First-principles data

crystal & symmetry & system & theory & remark & result \\
\hline
Ge & - & S_Ge–Vac_Ge pair, at the measured lattice, charge +1, spin 1/2, about Cs symmetry, nucleus: Ge with 4 Ge at 2.44 to 2.47 Å, 4.19 Å from the atom with the most spin, mean of 2 alike & HSE06 & probably depends on the cell's size; sensitive to the k-mesh; rough, as it's sensitive to the k-mesh; the isotropic part lacks core polarization & isotropic ⁷³Ge hyperfine constant -6.26 MHz; b(⁷³Ge) (hyperfine tensor with A∥ = a + 2b) -2.46 MHz \\
Te-doped InN (P63mc, 2.78% of N sites substituted, 8.9×10²⁰ cm⁻³) & - & ordered array of charge-neutral dopants, undoped r2SCAN cell parameters, dopant point group 3m & r2SCAN & not checked against measurements & average Te nearest-neighbor distance 2.672 Å; smallest first-neighbour distance around tellurium 2.660 Å; largest distance from Te to a nearest neighbor 2.709 Å; Te displacement from the substitutional site 0.15 Å; avg. NN bond length of the replaced host atom (undoped) 2.163 Å \\
amorphous ternary oxide containing indium and gallium in a mole ratio of 1 to 2 & - & O atom (bonded to 2 In and 1 Ga; 2.49 Å from the defect) at an O vacancy (charge +2; the missing O was bonded to 3 In and 1 Ga; nearest metals Ga at 2.3 Å, In at 2.3 Å, In at 2.4 Å, In at 2.7 Å and Ga at 2.9 Å) & LAK on r2SCAN geometries & such values missed their lab check; a learned potential made the glass & ¹⁷O NMR quadrupolar coupling parameter C_Q 5.84 MHz \\
gaseous Zr(OMe)4(PH3) & - & name: tetramethoxo(phosphine)zirconium & ωB97M-V//ωB97X-D3(BJ) & the ion is at best metastable & RMS orbital radius of the additional electron in the relaxed negative ion 2.4 Å \\
Ru & P63/mmc & suspended (10-10)-oriented film, 1.17 nm in thickness,, 10-layer slab, Ru-terminated on both sides with an as-cut outer interlayer spacing of 0.78 Å, ordered H adlayer on the top surface at 8.7 atoms/nm², transport along [0001] at 300 K & RPBE on rescaled r2SCAN geometries & not checked against measurements; functionals differ widely on its moments & width-normalised ballistic conductance for a chemical potential shift of -0.2 eV 13.9 G₀/nm; width-normalised ballistic conductance for a chemical potential shift of -0.1 eV 14.9 G₀/nm; width-normalised ballistic conductance for a chemical potential shift of +0.1 eV 13.8 G₀/nm; width-normalised ballistic conductance for a chemical potential shift of +0.2 eV 14.7 G₀/nm \\
hydroxylated wurtzite ZnO(10-10), with 3.0 terminal OH, 3.0 bridging OH and 3.0 H2O per nm² & - & etch step *Zn + *OH + HI(g) → *Zn-I + H2O(g) (HI turning OH into H2O), cell area 1.34 nm² & HSE06-D3(BJ)//r2SCAN+rVV10 & not checked against measurements & ΔE_ads prior to reaction (< 0 when bound) -0.29 eV; reaction energy from separated reactants to separated products -1.33 eV; E(adsorbed products) − E(separated reactants) -1.34 eV; E_des of the gaseous product 0.01 eV \\
water-induced Ge–Si bond scission in aqueous Ge(SiH3)(OH)2-SiH3 (a molecular model of SiGe) & - & no further explicit waters, etchant at 1 mol/L, direct path with no adduct & PBE0-D3(BJ)/SMD//B3LYP-D4 & this method missed its lab check & free energy of the pre-reaction complex with respect to the isolated reactants at 25 °C 9.4 kJ/mol; Gibbs free energy of the transition state (Ge–O formation, Ge–Si cleavage and H transfer) relative to the separated reactants at 25 °C 176.7 kJ/mol; Gibbs free energy of the product complex relative to the separated reactants at 25 °C -2.4 kJ/mol \\
LaF3(0001) & - & ligand transfer F* + HBr → Br* + HF, which hands Br to a top La atom (originally bonded to 9 F), 1.33 nm² cell & ωB97M-V//r2SCAN+rVV10 & r2SCAN+rVV10 missed its lab check on barriers; a lower path may exist & activation barrier relative to the adsorbed state 0.06 eV; saddle-point energy relative to the separated reactants -0.37 eV; reverse barrier from the adsorbed products 0.43 eV \\
zinc-blende GaAs & F-43m & Si on Ga's site next to a vacancy of Ga, in its lowest form at each charge & r2SCAN & the spin is unsure & minimum principal component of the elastic dipole tensor for q = 0 (positive = expansive) -10.1 eV; intermediate eigenvalue of the elastic dipole tensor in charge state 0 (positive for lattice expansion) -9.8 eV; largest principal value of the elastic dipole tensor in charge state 0 (positive for lattice expansion) -3.1 eV \\
alpha-Al2O3 & - & C_O defect, spin-polarized, total moment 0 μB at charge state +6 and 1 μB at charge state +5, not the lowest-energy structure but a metastable one at charge state +6 & DD-r2SCAN & it has rearranged away from the named sites; one charge is never the lowest (negative U); the same atoms are lower as another defect; an unsure charge correction; such barriers missed their lab check, and real ones can be far lower & Eb,p (classical, CC diagram, q = +5 before capture) 0.05 eV; Marcus activation energy for hole capture by the defect in charge state +5 0.04 eV \\
B-Nb2O5 & C2/c & interstitial Ni & r2SCAN & - & net atomic charge of Ni from Bader analysis, defect charge state +4 1.58 e; net atomic charge of Ni from Bader analysis, defect charge state +3 1.46 e; net atomic charge of Ni from Bader analysis, defect charge state +2 1.31 e; net atomic charge of Ni from Bader analysis, defect charge state +1 1.05 e; net atomic charge of Ni from Bader analysis, defect charge state 0 0.64 e \\
Si–Si hydrolysis of Si(SiH3)3-SiH3 (silicon cluster model, aqueous, H3PO4-assisted) & - & 3 additional explicit water molecules, 1 M etchant, associative mechanism & r2SCAN-D4/SMD//B3LYP-D4 & this method missed its lab check; the change with temperature is unreliable & log10(k_Eyring/s⁻¹) per bond at 80 °C with 1 mol/L etchant -13.1; log10(k_Eyring/s⁻¹) per bond at 160 °C with 1 mol/L etchant -10.0 \\
clean Ag(111) surface & - & band of the antisymmetric N-C stretch of CH3 bonded to N (mixed with the rock of CH3 bonded to N; one mode per cell) at the reacting site after the step SiMe3(NMe2) → SiMe3* + NMe2*, 1.2 nm² surface cell & PBEsol & not checked against measurements; the product may have lower forms & per-cell infrared absorption intensity for light polarized normal to the surface 0.0 km/mol \\
HfO2 & Pca21 & La_Hf defect, charge +1, spin 1, about C1 symmetry, nucleus: O with 1 O at 2.08 Å, 2 Hf at 2.10 to 2.11 Å and 1 La at 2.31 Å, 5.23 Å from the atom with the most spin & DD-PBE0 on HSE06 geometries & a lower, rearranged state exists; the defect's images may have set the spin's place; the electron may be partly the host's own & isotropic hyperfine interaction with the oxygen-17 nucleus -26.8 MHz; anisotropic ¹⁷O hyperfine coupling constant b (A∥ = a + 2b) -43.2 MHz; nuclear quadrupole coupling constant of ¹⁷O -8.88 MHz; Voronoi spin population of the atom 0.525 electrons \\
AlN(0001) with 3/4 ML of F (1 ML = one per top-layer Al atom) & - & surface Al atom (bonded to 3 N, and to N of the adsorbate; 1.8 Å below the adsorbate-free surface's top heavy atom) beside intact adsorbed NH3, adsorbate coverage of 1.00 per nm² & r2SCAN ΔSCF on r2SCAN+rVV10 geometries & its lab check passed, but had no case like this; the slab has an unscreened polarization field; a bond of the surface opens & core-hole screening contribution to the Al 2p3/2 BE shift relative to the substrate signal 0.26 eV \\
layered hexagonal GaN co-doped with 12.5 cat% Mg and 4.17 cat% W, held flat & - & cell and ions relaxed to zero stress, single Ga40Mg6W2N48 SQS cell & PBEsol & not checked against measurements & unit-cell edge length a 3.349 Å; c-axis lattice constant 4.658 Å \\